First-principles data

Q: What does PET-MAD-S 1.6 (machine-learned potential) give for Ta<sub>3</sub>Ru<sub>4</sub>Cu (Pmmm, #47)?
A: The lowest optical phonon frequency at Γ (imaginary shown as negative) is 80.30 cm-1.

Task: estimate the EAM (force field) result for Ti<sub>3</sub>Al<sub>2</sub> (R-3m, #166).
Answer: lowest optical phonon frequency at Γ (imaginary shown as negative) 151.9 cm-1

Q: What does DFT (PBEsol) give for Mg<sub>2</sub>Zn<sub>3</sub>S<sub>5</sub> (R3m, #160)?
A: The lowest optical phonon frequency at Γ (imaginary shown as negative) is 45.32 cm-1, the direction-averaged optical dielectric constant is 5.243, the directionally averaged long-wavelength refractive index is 2.290 and the refractive index difference n<sub>e</sub> − n<sub>o</sub> is -0.033.

Task: estimate the DFT (PBEsol) result for Zr<sub>2</sub>AgCd (P4/mmm, #123) (in the unit cell of Zr<sub>2</sub>AgZn).
Answer: lowest optical phonon frequency at Γ (imaginary shown as negative) 112.0 cm-1

Task: estimate the r2SCAN meta-GGA result for SrPbF<sub>6</sub> (R-3m, #166).
Answer: lowest optical phonon frequency at Γ (imaginary shown as negative) -80.12 cm-1

Q: What does DFT (PBEsol) give for RuB (P6<sub>3</sub>/mmc, #194)?
A: The lowest optical phonon frequency at Γ (imaginary shown as negative) is 205.6 cm-1.

Q: What does r2SCAN meta-GGA give for Ti<sub>6</sub>PdPt (Pm-3, #200)?
A: The lowest optical phonon frequency at Γ (imaginary shown as negative) is 124.1 cm-1.

Task: estimate the optB88-vdW result for Bi<sub>3</sub>InSe<sub>6</sub> (R3m, #160).
Answer: lowest optical phonon frequency at Γ (imaginary shown as negative) 18.29 cm-1

Q: What does r2SCAN meta-GGA give for FeScF6 (R-3) (on the lattice of FeAuF6)?
A: The lowest optical phonon frequency at Γ (imaginary shown as negative) is 108.0 cm-1.

Task: estimate the DFT (PBEsol) result for beta-Si<sub>3</sub>N<sub>4</sub> (P6<sub>3</sub>/m, #176).
Answer: lowest optical phonon frequency at Γ (imaginary shown as negative) 173.9 cm-1

Q: What does PET-OMAD-S (machine-learned potential) give for ScMoN<sub>3</sub> (Cmcm, #63)?
A: The lowest optical phonon frequency at Γ (imaginary shown as negative) is 78.70 cm-1, the lattice thermal conductivity at 300 K, averaged over x, y and z is 7.096 W/(m·K) and the direction-averaged lattice contribution to the thermal conductivity at 300 K with every element isotopically pure is 7.179 W/(m·K).

Q: What does DFT (PBEsol) give for Sr2SnSiGe (Pm)?
A: The lowest optical phonon frequency at Γ (imaginary shown as negative) is 74.25 cm-1.